Simulation summary

1. B2 CoTi [Pm3̄m]: PBE (remark: doubtful) density of states within about 0.2 eV of the Fermi level 1.462 states/eV per atom, mean Fermi velocity 2.977 10⁵ m/s
2. NiRuSi₄ [R3̄m]: SCAN (remark: doubtful: it includes the strain energy of another functional's geometry) formation energy -0.35 eV/atom
3. NaMgNdHg [F-43m], +1% uniaxial strain along [001]: r²SCAN (remark: not the ground state) net magnetic moment 1.13 μB/atom
4. RuPtNiSi6 [P3m1]: LDA density of states within about 0.2 eV of the Fermi level 0.256 states/eV per atom